- YBiCo2Se5 (P21/m): r²SCAN+rVV10 formation energy -0.79 eV per atom
- rhombohedral LaV2Sb3O14 (R-3m), no spin: r²SCAN+U formation energy -2.14 eV per atom
- monoclinic CaCO3 (C2/c): r2SCAN meta-GGA formation energy -2.19 eV per atom; vs lab value: CaCO3 (marble (calcite), R-3c): formation enthalpy = -1207 kJ/mol, or -2.502 eV/atom (298 K)
- hexagonal lanthanum boride LaB2 (P6/mmm): r2SCAN meta-GGA formation energy -0.26 eV per atom